Computed values

Formula & Space group & Theory & Energy of formation [eV/atom] \\
\hline
HfTiSb & I4mm & MACE-MPA-0 (machine-learned potential) & -0.4 \\
Ga3Al3B2P8 & R3m & r²SCAN & -0.4 \\
GeScSbSe & P3m1 & HSE06+D3(BJ) & -0.6 \\
Cu₂MgBa & R3̄m & SOGGA & 0.0 \\
Ta₂TiN & P4/nmm & SCAN & -0.9 \\
InLaSe₂ & R3̄m & PET-OMat-S (machine-learned potential) & -1.4 \\
ordered Cs₀.₇₅Rb₁.₂₅Te & Pm & r²SCAN & -1.2 \\
Ba4AlGa3O10 & Fmm2 & r²SCAN & -2.6 \\